DFT results

When one Ni atom on free-standing monolayer 1H-MoS2 with a 21.8° tilt boundary of pentagons and heptagons, with Mo-Mo bonds (at the transition state for passing through) is calculated with r²SCAN+rVV10, the deformation energy of the sheet is 0.86 eV. When one Ru atom on substrate-free graphene with a V_6 hole (one C6 ring removed) and one H attached to each of its 6 rim atoms (transition-state structure for through-plane migration across the sheet) is calculated with r²SCAN+rVV10 (remark: a lower path may be missing; an electronic state is unsure), the deformation energy of the sheet is 2.02 eV. When individual Cu atom on a free-standing 1H-WSe₂ membrane with a single-atom W vacancy (transition-state structure for through-plane migration across the sheet) is calculated with r²SCAN+rVV10, the deformation energy of the sheet is 0.23 eV. We ran rev-vdW-DF2 on single Pt atom on suspended single-layer 1H-TaS₂ with one V_S in the top face (transition-state structure for through-plane migration across the sheet) and found that its deformation energy of the sheet is 3.47 eV. We ran r²SCAN+rVV10 on GaSe monolayer, free-standing, with one top-side Se point vacancy and one Cu atom (transition-state structure for through-plane migration across the sheet) and found that its deformation energy of the sheet is 1.54 eV. We ran rev-vdW-DF2 on one Na atom on free-standing monolayer 1H-NbS2 with two S vacancies, one in each face and as close as they can be (at the transition state for passing through) and found that its deformation energy of the sheet is 2.25 eV. We ran r²SCAN+rVV10 on one Ne atom on free-standing monolayer h-BN with a four-atom hole (one N and its three neighbours) whose 6 rim atoms are replaced by O (at the TS for diffusion through the layer) and found that its sheet deformation energy is 0.00 eV and its total spin magnetic moment is 0.00 μ_B. When one K atom on free-standing monolayer 1H-TaS2 with one S vacancy in the upper face (at the transition state for passing through) is calculated with rev-vdW-DF2, the deformation energy of the sheet is 5.42 eV.